Simulation summary

## BrCl₅Cs₂Po (I4mm, No. 107)
r2SCAN+rVV10 results
remark: doubtful: it includes the strain energy of another functional's geometry
energy of mixing ΔE_mix (reference states: Cs₂PoBr₆ and Cs₂PoCl₆, both in space group Fm3̄m): 3.177 meV atom⁻¹